First-principles data

LAK on r²SCAN geometries run on amorphous ternary oxide containing gallium and zinc in a mole ratio of 1 to 2, Zn atom (bonded to 3 O and 1 H; to 4 O without the defect; 1.69 Å from the defect) at an O vacancy with one H 3.9 Å away (charge -1; as H on metal; the missing O was bonded to 4 Zn; the metals nearest to the vacant site are Zn at 1.6 Å, Zn at 1.8 Å, Zn at 1.9 Å, Zn at 2.1 Å and Zn at 2.9 Å) (remark: such values missed their lab check; a learned potential made the glass; it may ionize in a larger cell; metals trap two of the electrons, and in HSE06 such forms are almost never as stable as charge +1) finished: ⁶⁷Zn C_Q = 20.0 MHz
LAK on r²SCAN geometries run on amorphous ternary oxide containing indium and zinc in a mole ratio of 1 to 3, Zn atom (bonded to 4 O; 3.56 Å from the defect) at an O vacancy (charge 0; the missing O was bonded to 2 In and 1 Zn; nearest metals Zn at 1.2 Å, In at 1.9 Å, In at 2.1 Å, Zn at 3.2 Å and Zn at 3.4 Å) (remark: such values missed their lab check; a learned potential made the glass) finished: ⁶⁷Zn C_Q = 13.4 MHz
HSE06 on r²SCAN geometries run on amorphous multicomponent oxide with In, Ga and Zn cations in a mole ratio of 1:1:2, Zn atom (bonded to 4 O; 3.31 Å from the defect) at an O vacancy with one H 2.1 Å away (charge -1; as H on metal; the missing O was bonded to 1 Ga and 3 Zn; the metals nearest to the vacant site are Ga at 1.5 Å, Zn at 1.7 Å, Zn at 1.8 Å, Zn at 2.0 Å and Zn at 3.3 Å) (remark: such values missed their lab check; a learned potential made the glass; it may ionize in a larger cell; metals trap two of the electrons, and in HSE06 such forms are almost never as stable as charge +1) finished: ⁶⁷Zn C_Q = -21.2 MHz
HSE06 on r²SCAN geometries run on amorphous InGaZnO4 (cooled at 270 K/ps), Zn atom (bonded to 3 O; to 4 O without the defect; 2.15 Å from the defect) at an O vacancy with one H 3.6 Å away (charge -1; as H on metal; the missing O was bonded to 2 In and 1 Ga; the metals nearest to the vacant site are Zn at 1.5 Å, In at 1.9 Å, Zn at 2.1 Å, Zn at 2.6 Å and Ga at 3.0 Å) (remark: such values missed their lab check; a learned potential made the glass; metals trap two of the electrons, and in HSE06 such forms are almost never as stable as charge +1; includes a lasting rearrangement of the glass; the sign means little, as η is near 1) finished: ⁶⁷Zn C_Q = -47.9 MHz
LAK on r²SCAN geometries run on amorphous ternary oxide containing gallium and zinc in a mole ratio of 2 to 1, Zn atom (bonded to 4 O; 3.41 Å from the defect) at an O vacancy (charge +2; the missing O was bonded to 2 Ga and 1 Zn; nearest metals Ga at 2.3 Å, Ga at 2.5 Å, Ga at 2.6 Å, Zn at 3.1 Å and Ga at 3.4 Å) (remark: such values missed their lab check; a learned potential made the glass) finished: ⁶⁷Zn C_Q = 10.5 MHz
DFT-r2SCAN run on amorphous ternary oxide containing gallium and zinc in a mole ratio of 1 to 5, Zn atom (bonded to 4 O; to 5 O without the defect; 2.37 Å from the defect) at an O vacancy holding one H (charge -1; as H on metal; the missing O was bonded to 4 Zn; nearest metals Zn at 1.6 Å, Zn at 1.8 Å, Zn at 1.8 Å, Zn at 2.5 Å and Zn at 3.4 Å) (remark: such values missed their lab check; a learned potential made the glass; metals trap two of the electrons, and in HSE06 such forms are almost never as stable as charge +1; the sign means little, as η is near 1) finished: ⁶⁷Zn C_Q = 19.6 MHz, electric field gradient asymmetry parameter = 0.98
DFT-r2SCAN run on amorphous multicomponent oxide with In, Ga and Zn cations in a mole ratio of 2:1:3, Zn atom (bonded to 4 O at 1.90 to 1.99 Å), quenched sample no. 7, free of defects (remark: such values missed their lab check; a learned potential made the glass) finished: ⁶⁷Zn C_Q = 18.4 MHz, electric field gradient asymmetry parameter = 0.89
DFT-r2SCAN run on amorphous multicomponent oxide with In, Ga and Zn cations in a mole ratio of 2:1:2, Zn atom (bonded to 4 O; 3.26 Å from the defect) at an O vacancy holding one H (charge +1; as H on metal; the missing O was bonded to 1 Ga and 3 Zn; nearest metals Zn at 2.0 Å, Zn at 2.2 Å, Ga at 2.3 Å, Zn at 2.7 Å and Zn at 3.3 Å) (remark: such values missed their lab check; a learned potential made the glass) finished: ⁶⁷Zn C_Q = -14.1 MHz, electric field gradient asymmetry parameter = 0.41
HSE06 on r²SCAN geometries run on amorphous ternary oxide containing gallium and zinc in a mole ratio of 1 to 1, Zn atom (bonded to 4 O at 1.87 to 1.98 Å), quenched sample no. 5, free of defects (remark: such values missed their lab check; a learned potential made the glass) finished: ⁶⁷Zn C_Q = 27.3 MHz
LAK on r²SCAN geometries run on amorphous multicomponent oxide with In, Ga and Zn cations in a mole ratio of 5:1:6, Zn atom (bonded to 4 O; 3.44 Å from the defect) at an O vacancy with one H 2.4 Å away (charge -1; as H on metal; the missing O was bonded to 1 In and 2 Zn; the metals nearest to the vacant site are Zn at 1.5 Å, Zn at 1.6 Å, In at 2.4 Å, Zn at 2.8 Å and Zn at 2.9 Å) (remark: such values missed their lab check; a learned potential made the glass; it may ionize in a larger cell; metals trap two of the electrons, and in HSE06 such forms are almost never as stable as charge +1) finished: ⁶⁷Zn C_Q = 26.9 MHz
LAK on r²SCAN geometries run on amorphous multicomponent oxide with In, Ga and Zn cations in a mole ratio of 1:1:4, Zn atom (bonded to 4 O; 3.05 Å from the defect) at an O vacancy with one H 3.8 Å away (charge -1; as H on metal; the missing O was bonded to 1 In, 1 Ga and 2 Zn; the metals nearest to the vacant site are Zn at 1.6 Å, In at 1.6 Å, Zn at 2.1 Å, Zn at 2.4 Å and Ga at 2.9 Å) (remark: such values missed their lab check; a learned potential made the glass; it may ionize in a larger cell; metals trap two of the electrons, and in HSE06 such forms are almost never as stable as charge +1) finished: ⁶⁷Zn C_Q = 14.5 MHz
HSE06 on r²SCAN geometries run on amorphous ternary oxide containing indium and zinc in a mole ratio of 1 to 2, Zn atom (bonded to 4 O; 3.51 Å from the defect) at an O vacancy (charge 0; the missing O was bonded to 2 In and 2 Zn; nearest metals Zn at 2.1 Å, Zn at 2.2 Å, In at 2.3 Å, In at 2.6 Å and Zn at 3.3 Å) (remark: such values missed their lab check; a learned potential made the glass) finished: ⁶⁷Zn C_Q = -19.3 MHz
HSE06 on r²SCAN geometries run on amorphous multicomponent oxide with In, Ga and Zn cations in a mole ratio of 1:3:6, Zn atom (bonded to 4 O; 3.88 Å from the defect) at an O vacancy with one H 4.2 Å away (charge -1; as H on metal; the missing O was bonded to 1 Ga and 3 Zn; the metals nearest to the vacant site are Zn at 1.4 Å, Zn at 1.4 Å, Zn at 1.6 Å, Zn at 3.4 Å and Zn at 3.4 Å) (remark: such values missed their lab check; a learned potential made the glass; metals trap two of the electrons, and in HSE06 such forms are almost never as stable as charge +1) finished: ⁶⁷Zn C_Q = 19.4 MHz
LAK on r²SCAN geometries run on amorphous In-Ga-Zn oxide (In:Ga:Zn = 1:4:1), Zn atom (bonded to 4 O; 2.77 Å from the defect) at an O vacancy with one H 2.5 Å away (charge +1; as H on metal; the missing O was bonded to 3 Ga; the metals nearest to the vacant site are Ga at 1.8 Å, Ga at 2.2 Å, Ga at 2.3 Å, Zn at 2.8 Å and Ga at 3.1 Å) (remark: such values missed their lab check; a learned potential made the glass) finished: ⁶⁷Zn C_Q = 27.0 MHz
HSE06 on r²SCAN geometries run on amorphous ternary oxide containing indium and zinc in a mole ratio of 1 to 5, Zn atom (bonded to 4 O at 1.90 to 2.07 Å), quenched sample no. 5, free of defects (remark: such values missed their lab check; a learned potential made the glass) finished: ⁶⁷Zn C_Q = 25.2 MHz
LAK on r²SCAN geometries run on amorphous ternary oxide containing indium and zinc in a mole ratio of 1 to 1, Zn atom (bonded to 5 O; to 4 O without the defect; 3.13 Å from the defect) at an O vacancy (charge 0; the missing O was bonded to 2 In and 2 Zn; nearest metals In at 1.4 Å, Zn at 1.7 Å, In at 2.6 Å, Zn at 2.7 Å and Zn at 3.0 Å) (remark: such values missed their lab check; a learned potential made the glass; it may ionize in a larger cell) finished: ⁶⁷Zn C_Q = -21.3 MHz
DFT-r2SCAN run on amorphous multicomponent oxide with In, Ga and Zn cations in a mole ratio of 1:2:1, Zn atom (bonded to 4 O; 2.79 Å from the defect) at an O vacancy (charge 0; the missing O was bonded to 1 In and 2 Ga; nearest metals Ga at 1.6 Å, In at 1.9 Å, Ga at 2.4 Å, Zn at 2.8 Å and In at 3.6 Å) (remark: such values missed their lab check; a learned potential made the glass) finished: ⁶⁷Zn C_Q = 14.3 MHz, electric field gradient asymmetry parameter = 0.46
DFT-r2SCAN run on amorphous ternary oxide containing indium and zinc in a mole ratio of 5 to 1, Zn atom (neighbours O at 1.99, 2.00 and 2.06 Å; H at 1.62 Å; nearest metal In at 3.13 Å; 1.62 Å from the defect) at an O vacancy holding one H (charge +1; as H on metal; the missing O was bonded to 2 In and 1 Zn; nearest metals Zn at 1.9 Å, In at 2.2 Å, In at 2.6 Å, Zn at 2.7 Å and In at 3.3 Å) (remark: such values missed their lab check; a learned potential made the glass; includes a lasting rearrangement of the glass) finished: ⁶⁷Zn C_Q = -12.8 MHz, electric field gradient asymmetry parameter = 0.74
DFT-r2SCAN run on amorphous ternary oxide containing gallium and zinc in a mole ratio of 5 to 1, Zn atom (bonded to 4 O at 1.97 to 2.06 Å), quenched sample no. 3, free of defects (remark: such values missed their lab check; a learned potential made the glass) finished: ⁶⁷Zn C_Q = -17.5 MHz, electric field gradient asymmetry parameter = 0.56
DFT-r2SCAN run on amorphous ternary oxide containing indium and zinc in a mole ratio of 2 to 1, Zn atom (bonded to 4 O at 1.90 to 2.02 Å) (the lower in coupling of 2 such), quenched sample no. 8, free of defects (remark: such values missed their lab check; a learned potential made the glass; the sign means little, as η is near 1) finished: ⁶⁷Zn C_Q = -19.7 MHz, electric field gradient asymmetry parameter = 0.97
LAK on r²SCAN geometries run on amorphous multicomponent oxide with In, Ga and Zn cations in a mole ratio of 3:1:2, Zn atom (bonded to 4 O; 2.82 Å from the defect) at interstitial H (charge -1; as a hydroxyl; nearest metals Ga at 2.3 Å, Zn at 2.5 Å, In at 2.6 Å, In at 2.8 Å and Zn at 2.8 Å) (remark: such values missed their lab check; a learned potential made the glass; it may ionize in a larger cell; metals trap two of the electrons, and in HSE06 such forms are almost never as stable as charge +1) finished: ⁶⁷Zn C_Q = 12.2 MHz